Computed values

A freestanding sheet of triclinic H₃CdSI₃ (P1, No. 1) (layer count 2) was studied in GAM, where its hole conductivity effective mass (directional harmonic mean) equals 1.353 mₑ.

A freestanding sheet of trigonal SnO₂ (P3̄m1, No. 164) (layer count 2) was studied in rev-vdW-DF2 (remark: doubtful), where its hole conductivity effective mass (directional harmonic mean) equals 4.282 mₑ.

Within r2SCAN+D3(BJ), monoclinic Bi₄TeSe₅ (Cm, No. 8) is found to have a hole conductivity effective mass (directional harmonic mean) of 0.333 mₑ, a G_H of 17.07 GPa, a Young's modulus E in the Hill approximation of 43.34 GPa, an energy of mixing ΔE_mix (reference states: Bi₂Te₃ and Bi₂Se₃, both in space group R3m) of 0.012 meV atom⁻¹ and a ν_H of 0.270.

Within GLLB-SC, tetragonal Tl₂ZnF₄ (I4/mmm, No. 139) is found to have a hole conductivity effective mass (directional harmonic mean) of 3.487 mₑ.

tetragonal Cs₂TiBr₅I (I4mm, No. 107) was studied in DFT-r2SCAN, where its hole conductivity effective mass (directional harmonic mean) equals 0.948 mₑ.

cubic MgTe (Fm3̄m, No. 225) was studied in DFT-PBEsol (remark: doubtful), where its hole conductivity effective mass (directional harmonic mean) equals 0.428 mₑ.

Within vdW-DF-cx, monoclinic MgCdSSe (Cm, No. 8) is found to have a hole conductivity effective mass (directional harmonic mean) of 0.508 mₑ.

A freestanding sheet of monoclinic ZrTiS₄ (P2/m, No. 10) (layer count 2) was studied in r2SCAN+D3(BJ), where its hole conductivity effective mass (directional harmonic mean) equals 0.231 mₑ.

rhombohedral CsRb₃Au₄ (R3̄m, No. 166) was studied in AM05, where its hole conductivity effective mass (directional harmonic mean) equals 0.191 mₑ.

trigonal La₂LuScO₆ (P3m1, No. 156) was studied in DFT-r2SCAN (remark: doubtful), where its hole conductivity effective mass (directional harmonic mean) equals 2.336 mₑ.

Within vdW-DF-C09, orthorhombic CuAl₂PSe₂ (F222, No. 22) is found to have a hole conductivity effective mass (directional harmonic mean) of 0.452 mₑ.

Within r2SCAN+D3(BJ)-ATM, zinc-blende CdSe (F-43m) is found to have a hole conductivity effective mass (directional harmonic mean) of 0.233 mₑ. When CdSe (wurtzite, P63mc) is measured, the hole mass is 0.63 m_e (density-of-states, valence band v1).

PdTl2Br4Cl2 (I4/mmm) was studied in mTASK (remark: doubtful), where its hole conductivity effective mass (directional harmonic mean) equals 1.254 mₑ.

Within DFT-r2SCAN, tetragonal La₂Ni₂O₅ (P4₂/m, No. 84) (remark: doubtful) is found to have a hole conductivity effective mass (directional harmonic mean) of 7.934 mₑ.

Within rev-vdW-DF2, a freestanding sheet of monoclinic SnPtSe₄ (C2/m, No. 12) (layer count 3) is found to have a hole conductivity effective mass (directional harmonic mean) of 0.364 mₑ.

Sr2Ga2TaNbO10 (P-1) was studied in DFT (LDA), where its hole conductivity effective mass (directional harmonic mean) equals 2.464 mₑ.

Within TASK, rhombohedral SrBi₂ZrO₆ (R3, No. 146) (remark: doubtful) is found to have a hole conductivity effective mass (directional harmonic mean) of 3.901 mₑ.

Within DFT-PBEsol, a sheet of Sn4SSe7 (Cm) (1 layer) is found to have a hole conductivity effective mass (directional harmonic mean) of 0.342 mₑ.

Ra2ZrO4 (I4/mmm) was studied in DFT-r2SCAN, where its hole conductivity effective mass (directional harmonic mean) equals 1.303 mₑ.

Within TM, rhombohedral Lu₂CCl₂ (R3̄m, No. 166) is found to have a hole conductivity effective mass (directional harmonic mean) of 0.960 mₑ.

Within HISS+SOC, monoclinic CsRbAg₆Te₂S₂ (Cm, No. 8) is found to have a hole conductivity effective mass (directional harmonic mean) of 0.657 mₑ and an energy of mixing ΔE_mix (reference states: CsRbAg₆Te₄ and CsRbAg₆S₄, both in space group C2/m) of 7.987 meV atom⁻¹.

Within rev-vdW-DF2, a freestanding sheet of monoclinic InGa₃Te₂Se₂ (Cm, No. 8) (layer count 2) is found to have a hole conductivity effective mass (directional harmonic mean) of 0.223 mₑ.

Within r2SCAN+D3(BJ), monoclinic Mg₂Ga₂S₅ (C2/m, No. 12) is found to have a hole conductivity effective mass (directional harmonic mean) of 0.842 mₑ.

orthorhombic SnSiO₄ (Pmmm, No. 47) was studied in revTPSS, where its hole conductivity effective mass (directional harmonic mean) equals 1.653 mₑ.